| Compound | Symmetry | Functional | Result |
|---|---|---|---|
| tetragonal Ba-Sr-In compound Ba$_2$SrIn | P4/mmm | r2SCAN meta-GGA | in-plane ρλ product 27.08 10⁻¹⁶ Ω m²; ρλ figure of merit for c-axis transport 52.67 10⁻¹⁶ Ω m² |
| rhombohedral CdTl$_4$Sb$_4$Te | R3m | PET-MAD-S 1.6 (machine-learned potential) | E$_{form}$ -0.04 eV/atom |